Simulation summary

With DFT (r2SCAN), we obtain for D019 Al3Y(0001) with one adsorbed C atom per cell (137 Å² surface cell) (remark: not checked against measurements; includes a change of the whole surface's reconstruction) a k∥-conserving fraction of electron reflection of 0.47 and an electron interband reflection coefficient of 0.40.
With DFT (r2SCAN), we obtain for bcc molybdenum with its (111) face coated by a thin layer of melt-quenched TiN (layer of 44 atoms per nm², mean of 2 samples, 155 Å² surface cell) (remark: not checked against measurements; a learned potential made the layer; so thin a layer can crystallize, which makes the result depend on the cell; a lower electronic state was found but not used) a k∥-conserving fraction of electron reflection of 0.33 and an electron interband reflection coefficient of 0.43.
With DFT (r2SCAN), we obtain for Al-adsorbed fcc Rh(111), 1 Al atom per simulation cell (100 Å² surface cell) (remark: not checked against measurements) a k∥-conserving fraction of electron reflection of 0.71 and an electron interband reflection coefficient of 0.37.
Calculations on fcc Cu(111) with one adsorbed Cu atom per cell (89 Å² surface cell) with DFT (r2SCAN) (remark: not checked against measurements) yield a k∥-conserving fraction of electron reflection of 0.85 and an electron interband reflection coefficient of 0.00.
Calculations on CsCl-type NiAl(110) under a thin melt-quenched SiO2 layer deposited with about 4 extra O atoms per nm² (layer of 43 atoms per nm², mean of 2 samples, 93 Å² surface cell) with DFT (r2SCAN) (remark: not checked against measurements; a learned potential made the layer) yield a k∥-conserving fraction of electron reflection of 0.36 and an electron interband reflection coefficient of 0.11.
Calculations on hcp Ru(11-20) with one surface Ru vacancy per cell (80 Å² surface cell) with DFT (r2SCAN) (remark: not checked against measurements) yield a k∥-conserving fraction of electron reflection of 0.61 and an electron interband reflection coefficient of 0.53.
Calculations on Al-terminated θ-CuAl2(110) with one adsorbed Ta atom per cell (cut with its top layer 1.35 Å above the next (Al) layer, termination variant 1, 163 Å² surface cell) with DFT (r2SCAN) (remark: not checked against measurements) yield a k∥-conserving fraction of electron reflection of 0.62 and an electron interband reflection coefficient of 0.32.
With DFT (r2SCAN), we obtain for fcc Al(111) roughened by 0.25 monolayer of its own atoms on random lattice sites (mean of 2 samples, 111 Å² surface cell) (remark: not checked against measurements) a k∥-conserving fraction of electron reflection of 0.43 and an electron interband reflection coefficient of 0.08.
With DFT (r2SCAN), we obtain for Mo/Si-terminated A15 Mo3Si(100) roughened by 0.5 monolayer of its own atoms on random lattice sites (mean of 2 samples, 95 Å² surface cell) (remark: not checked against measurements) a k∥-conserving fraction of electron reflection of 0.36 and an electron interband reflection coefficient of 0.65.
With DFT (r2SCAN), we obtain for I4/mmm Pt2Si(112) under a thin melt-quenched SiO2 layer (layer of 40 atoms per nm², mean of 2 samples, 137 Å² surface cell) (remark: not checked against measurements; a learned potential made the layer) a k∥-conserving fraction of electron reflection of 0.43 and an electron interband reflection coefficient of 0.37.
With DFT (r2SCAN), we obtain for Pmmn Cu3Al(100) roughened by 0.5 monolayer of its own atoms on random lattice sites (mean of 2 samples, 92 Å² surface cell, with the a axis shorter than b) (remark: not checked against measurements) a k∥-conserving fraction of electron reflection of 0.37 and an electron interband reflection coefficient of 0.61.
Calculations on fcc Ir(100) with one surface Ir vacancy per cell (118 Å² surface cell) with DFT (r2SCAN) (remark: not checked against measurements) yield a k∥-conserving fraction of electron reflection of 0.69 and an electron interband reflection coefficient of 0.28.
With DFT (r2SCAN), we obtain for bcc Mo(211) under a thin melt-quenched SiO2 layer deposited with about 4 extra O atoms per nm² (layer of 43 atoms per nm², mean of 2 samples, 146 Å² surface cell) (remark: not checked against measurements; a learned potential made the layer) a k∥-conserving fraction of electron reflection of 0.37 and an electron interband reflection coefficient of 0.41.
Calculations on L12 Al3Li(111) with 16.2 O atoms per nm², deposited at random and annealed (mean of 2 samples, 111 Å² surface cell) with DFT (r2SCAN) (remark: not checked against measurements) yield a k∥-conserving fraction of electron reflection of 0.38 and an electron interband reflection coefficient of 0.48.
With DFT (r2SCAN), we obtain for face-centred cubic rhodium (111) with a thin melt-quenched TaN cap layer (layer of 44 atoms per nm², mean of 2 samples, 100 Å² surface cell) (remark: not checked against measurements; a learned potential made the layer) a k∥-conserving fraction of electron reflection of 0.38 and an electron interband reflection coefficient of 0.47.
Calculations on MnP-type RhSi(010) with 7.8 O atoms per nm², deposited at random and annealed (mean of 2 samples, 142 Å² surface cell) with DFT (r2SCAN) (remark: not checked against measurements) yield a k∥-conserving fraction of electron reflection of 0.58 and an electron interband reflection coefficient of 0.57.
Calculations on a (010)-oriented MnP-type NiSi surface with extra NiSi lattice sites filled at random to a coverage of 0.75 monolayer (mean of 2 samples, 114 Å² surface cell) with DFT (r2SCAN) (remark: not checked against measurements) yield a k∥-conserving fraction of electron reflection of 0.38 and an electron interband reflection coefficient of 0.59.
With DFT (r2SCAN), we obtain for Pd/Si-terminated Fe2P-type Pd2Si(0001) roughened by a half-monolayer strip of its own atoms between two straight steps (cut with its top layer 1.75 Å above the next (Pd/Si) layer, termination variant 1, steps about 11.2 Å apart, 145 Å² surface cell) (remark: not checked against measurements) a k∥-conserving fraction of electron reflection of 0.40 and an electron interband reflection coefficient of 0.44.
With DFT (r2SCAN), we obtain for melt-quenched SiO<sub>2</sub> thin film on CsCl-type RhAl(110) (layer of 39 atoms per nm², mean of 2 samples, 100 Å² surface cell) (remark: not checked against measurements; a learned potential made the layer; a wider cell would probably scatter more) a k∥-conserving fraction of electron reflection of 0.82 and an electron interband reflection coefficient of 0.12.
With DFT (r2SCAN), we obtain for face-centred cubic iridium (100) with a thin melt-quenched TaN cap layer (layer of 44 atoms per nm², mean of 2 samples, 118 Å² surface cell) (remark: not checked against measurements; a learned potential made the layer) a k∥-conserving fraction of electron reflection of 0.42 and an electron interband reflection coefficient of 0.39.
Calculations on Pmmn Cu3Al(100) under a thin melt-quenched Al2O3 layer (layer of 49 atoms per nm², mean of 2 samples, 92 Å² surface cell, with the a axis shorter than b) with DFT (r2SCAN) (remark: not checked against measurements; a learned potential made the layer) yield a k∥-conserving fraction of electron reflection of 0.43 and an electron interband reflection coefficient of 0.56.
Calculations on melt-quenched SiO<sub>2</sub> thin film on Os<sub>2</sub>Al<sub>3</sub>-type Ru<sub>2</sub>Al<sub>3</sub>(110) (layer of 39 atoms per nm², mean of 2 samples, 155 Å² surface cell) with DFT (r2SCAN) (remark: not checked against measurements; a learned potential made the layer) yield a k∥-conserving fraction of electron reflection of 0.43 and an electron interband reflection coefficient of 0.49.
Calculations on CsCl-type RuAl(110) with one adsorbed C atom per cell (101 Å² surface cell) with DFT (r2SCAN) (remark: not checked against measurements) yield a k∥-conserving fraction of electron reflection of 0.75 and an electron interband reflection coefficient of 0.33.
With DFT (r2SCAN), we obtain for D022 Al3Hf(112) with 16.4 O atoms per nm², deposited at random and annealed (mean of 2 samples, 116 Å² surface cell) (remark: not checked against measurements) a k∥-conserving fraction of electron reflection of 0.41 and an electron interband reflection coefficient of 0.34.